DFT results

[r2SCAN+rVV10] RuOCl2 in Immm: mean force-constant self-term for Ru = 415 N/m, mean force-constant self-term for O = 290 N/m, mean force-constant self-term for Cl = 116 N/m
[r2SCAN+U] Ni4TiGeO8 in F-43m: mean force-constant self-term for Ni = 214 N/m, mean force-constant self-term for Ti = 506 N/m, mean force-constant self-term for Ge = 495 N/m, mean force-constant self-term for O = 226 N/m
[r2SCAN] PbCuAsO4 in P-1: mean force-constant self-term for Pb = 100 N/m, mean force-constant self-term for Cu = 179 N/m, mean force-constant self-term for As = 732 N/m, mean force-constant self-term for O = 248 N/m
[r2SCAN] Zn2SiO4 in I-42d: mean force-constant self-term for Zn = 183 N/m, mean force-constant self-term for Si = 708 N/m, mean force-constant self-term for O = 303 N/m
[r2SCAN] NiCu2Zn intermetallic in P4/mmm: mean force-constant self-term for Ni = 126 N/m, mean force-constant self-term for Cu = 125 N/m, mean force-constant self-term for Zn = 128 N/m
[r2SCAN] CsCl-type AuZn: mean force-constant self-term for Au = 66 N/m, mean force-constant self-term for Zn = 70 N/m
[r2SCAN] Ba2Ag(PO4)2 in C2/m: mean force-constant self-term for Ag = 207 N/m, mean force-constant self-term for Ba = 98 N/m, mean force-constant self-term for P = 963 N/m, mean force-constant self-term for O = 307 N/m
[r2SCAN+rVV10] Sr2AuBi intermetallic in Fm-3m: mean force-constant self-term for Sr = 55 N/m, mean force-constant self-term for Au = 14 N/m, mean force-constant self-term for Bi = 70 N/m
[r2SCAN+rVV10] TlAlS2 (thallium aluminum sulfide) in C2/c: mean force-constant self-term for Tl = 23 N/m, mean force-constant self-term for Al = 209 N/m, mean force-constant self-term for S = 134 N/m
[r2SCAN+rVV10] RbCuBr3 (rubidium copper bromide) in I4/mmm: mean force-constant self-term for Rb = 19 N/m, mean force-constant self-term for Cu = 100 N/m, mean force-constant self-term for Br = 54 N/m
[r2SCAN+rVV10] AcCl3 (actinium chloride) in P63/m: mean force-constant self-term for Ac = 129 N/m, mean force-constant self-term for Cl = 64 N/m
[r2SCAN] Er3Al5O12 garnet: mean force-constant self-term for Er = 254 N/m, mean force-constant self-term for Al = 397 N/m, mean force-constant self-term for O = 261 N/m
[r2SCAN+rVV10] Sr2AuP (strontium gold phosphide) in P21/m: mean force-constant self-term for Sr = 72 N/m, mean force-constant self-term for Au = 52 N/m, mean force-constant self-term for P = 62 N/m
[r2SCAN] CaBi2SnO8 (calcium bismuth tin oxide) in Cmmm: mean force-constant self-term for Ca = 181 N/m, mean force-constant self-term for Bi = 406 N/m, mean force-constant self-term for Sn = 354 N/m, mean force-constant self-term for O = 184 N/m
[r2SCAN] GaNbO4 (gallium niobium oxide) in Pnc2: mean force-constant self-term for Ga = 236 N/m, mean force-constant self-term for Nb = 518 N/m, mean force-constant self-term for O = 234 N/m
[r2SCAN] Ca4AsPO in I4mm: mean force-constant self-term for Ca = 95 N/m, mean force-constant self-term for As = 81 N/m, mean force-constant self-term for P = 79 N/m, mean force-constant self-term for O = 141 N/m
[r2SCAN] Co21Ga2B6 (cobalt gallium boride) in Fm-3m: mean force-constant self-term for Co = 177 N/m, mean force-constant self-term for Ga = 123 N/m, mean force-constant self-term for B = 164 N/m
[r2SCAN] BiGeF7 in P21: mean force-constant self-term for Bi = 201 N/m, mean force-constant self-term for Ge = 578 N/m, mean force-constant self-term for F = 136 N/m
[r2SCAN] K2Hf2O5 (potassium hafnium oxide) in Pnna: mean force-constant self-term for K = 53 N/m, mean force-constant self-term for Hf = 391 N/m, mean force-constant self-term for O = 188 N/m
[r2SCAN+U] CrZrO4 (chromium zirconium oxide) in P2/c: mean force-constant self-term for Cr = 402 N/m, mean force-constant self-term for Zr = 291 N/m, mean force-constant self-term for O = 226 N/m
[r2SCAN] CaCd2P2 (calcium cadmium phosphide) in P-3m1: mean force-constant self-term for Ca = 60 N/m, mean force-constant self-term for Cd = 79 N/m, mean force-constant self-term for P = 113 N/m
[r2SCAN+rVV10] MgAl2S4 (magnesium aluminum sulfide) in R-3m: mean force-constant self-term for Mg = 102 N/m, mean force-constant self-term for Al = 199 N/m, mean force-constant self-term for S = 152 N/m
[r2SCAN] Ag2AsS2 in C2/m: mean force-constant self-term for Ag = 50 N/m, mean force-constant self-term for As = 166 N/m, mean force-constant self-term for S = 117 N/m
[r2SCAN+rVV10] chalcopyrite AgInTe2: mean force-constant self-term for Ag = 51 N/m, mean force-constant self-term for In = 113 N/m, mean force-constant self-term for Te = 109 N/m
[r2SCAN] K6CdF8 in Fm-3m: mean force-constant self-term for K = 50 N/m, mean force-constant self-term for Cd = 173 N/m, mean force-constant self-term for F = 56 N/m
[r2SCAN+rVV10] Ba2InTiS5 in Cmc21: mean force-constant self-term for Ba = 80 N/m, mean force-constant self-term for In = 173 N/m, mean force-constant self-term for Ti = 127 N/m, mean force-constant self-term for S = 105 N/m
[r2SCAN+rVV10] CrSe2 in P-3m1: mean force-constant self-term for Cr = 120 N/m, mean force-constant self-term for Se = 111 N/m
[r2SCAN] Tb2O2S in P-3m1: mean force-constant self-term for Tb = 223 N/m, mean force-constant self-term for O = 173 N/m, mean force-constant self-term for S = 118 N/m
[r2SCAN+rVV10] CsTlI4 in P21/c: mean force-constant self-term for Cs = 13 N/m, mean force-constant self-term for Tl = 118 N/m, mean force-constant self-term for I = 46 N/m
[r2SCAN] La3In5O12 in Ia-3d: mean force-constant self-term for La = 167 N/m, mean force-constant self-term for In = 287 N/m, mean force-constant self-term for O = 166 N/m
[r2SCAN+U] MgIn2VO6 (magnesium indium vanadium oxide) in P1: mean force-constant self-term for Mg = 161 N/m, mean force-constant self-term for In = 263 N/m, mean force-constant self-term for V = 363 N/m, mean force-constant self-term for O = 200 N/m
[r2SCAN+U] MnGaF5·2H2O in Imma: mean force-constant self-term for Mn = 160 N/m, mean force-constant self-term for Ga = 368 N/m, mean force-constant self-term for O = 591 N/m, mean force-constant self-term for H = 279 N/m, mean force-constant self-term for F = 125 N/m